DFT results

| Crystal | Symmetry | System | Functional | Result |
|---|---|---|---|---|
| Er2Ir3Ga | R-3m | - | PBEsol | volume per atom 17.3 A^3/atom |
| ordered NbAs0.5P0.5 | #8 | - | PBEsol | computed bandgap energy 0.00 eV |
| Cr2P | #225 | - | MGGAC | computed bandgap energy 0.00 eV |
| TaSe2 | - | freestanding sheet, two layers, parallel, Se over Ta | rVV10 | N(E) within ~0.2 eV of EF 0.609 states/eV per atom; interlayer binding energy of the bilayer 0.434 J m⁻² |